Within HSE06, a Ta dopant on a Fe site (site 2 of 2) in 6H-BaFeO3 (1 in 6) is found to have a substitutional energy of -8.0 eV.